How well do first-principles methods describe alpha-MoB2?

Formation energy
- calculated, LDA: -0.347 eV/atom
- calculated, PBE: -0.292 eV/atom
- calculated, RPA@r2SCAN: -0.271 eV/atom
- calculated, SCAN: -0.23 eV/atom
- calculated, SevenNet-0 (machine-learned potential): -0.368 eV/atom
- calculated, r2SCAN+SOC: -0.271 eV/atom
- calculated, r²SCAN: -0.272 eV/atom
- calculated, BLYP: -0.159 eV/atom
- calculated, MACE-MPA-0 (machine-learned potential): -0.292 eV/atom
- calculated, PBEsol: -0.343 eV/atom
- calculated, PET-OMat-S (machine-learned potential): -0.297 eV/atom
- calculated, vdW-DF-cx: -0.324 eV/atom
- calculated, PET-MAD-S 1.6 (machine-learned potential): -0.283 eV/atom
- calculated, PET-OMAD-S (machine-learned potential): -0.336 eV/atom
- lab: -96.2 kJ/mol, or -0.332 eV/atom (formation enthalpy, hexagonal, 298 K)
- lab: -96.3 kJ/mol, or -0.333 eV/atom (formation enthalpy, hexagonal, 298 K)

Band gap
- calculated, HSEsol: 0.00 eV
- calculated, rSCAN: 0.00 eV
- calculated, LDA: 0.00 eV
- calculated, rev-vdW-DF2+SOC: 0.00 eV
- calculated, LDA+SOC: 0.00 eV
- calculated, OFR2: 0.00 eV
- calculated, PBE: 0.00 eV
- calculated, RPBE: 0.00 eV
- calculated, rVV10: 0.00 eV
- calculated, N12-SX: 0.00 eV
- calculated, HISS: 0.00 eV
- calculated, PBEsol: 0.00 eV
- calculated, HSE06: 0.00 eV
- calculated, r²SCAN: 0.00 eV
- lab: 0 eV (hexagonal, metallic, no gap)